Calculated properties

According to ωB97X-D3(BJ), the oxidative addition reaction CoH(PF3)3 + CH3CH2I → CoH(C2H5)I(PF3)3 in the gas phase (remark: a species has a lower, rearranged form; the path may end in a higher isomer of the product; a species is a high-lying singlet, not what would really form) has a charge on the cobalt centre in the product by Hirshfeld partitioning of -0.18 e.

At the ωB97X-D3(BJ) level, the oxidative addition reaction CoH(PF3)3 + SiH2Cl2 → CoH(SiH2Cl)Cl(PF3)3 in the gas phase (remark: an atom bridges the metal and another atom in the product) shows a charge on the cobalt centre in the product by Hirshfeld partitioning of -0.22 e.